| crystal | symmetry | case | theory | remark | result |
|---|---|---|---|---|---|
| Sn4SSeTe2 | R-3m | at 6 GPa | r2SCAN | without LO-TO splitting | highest zone-center phonon 213 cm-1 |
| TaNb2Si6 | C222 | - | PBEsol | - | lowest optical phonon at the zone centre (negative if imaginary) 127.4 cm⁻¹; electron-phonon coupling constant λ 0.364; electrons' mean free path at 300 K 7.414 nm |